[PBEsol] cubic tungsten (space group Im-3m, #229), random distribution of Si on the W sublattice, 6.0 for every 100 atomic sites of the perfect crystal: shortest distance from Si to the nearest Si = 2.78 Å, shortest distance from Si to the nearest W = 2.63 Å, shortest distance from W to the nearest W = 2.65 Å